* C16H16O3 in P-1: r²SCAN+rVV10 energy separation between the two highest valence bands 0.00 eV
* Cs6H3Br2Cl in C2/m: r²SCAN+rVV10 energy separation between the two highest valence bands 0.00 eV
* SrAgSb in P63/mmc: r²SCAN+rVV10 energy separation between the two highest valence bands 0.00 eV
* C15H11AsOS2 in Cc: r²SCAN+rVV10 energy separation between the two highest valence bands 0.00 eV
* strontium silver telluride SrAg2Te2 in C2/c: r²SCAN+rVV10 energy separation between the two highest valence bands 0.50 eV
* sodium magnesium chloride Na2Mg3Cl8 in R-3m: DFT (r2SCAN) energy separation between the two highest valence bands 0.00 eV
* cesium magnesium bromide CsMgBr3 in P6_3/mmc: r²SCAN+rVV10 energy separation between the two highest valence bands 0.14 eV
* cesium barium yttrium chloride CsBaYCl6 in P-31c: r²SCAN+rVV10 energy separation between the two highest valence bands 0.00 eV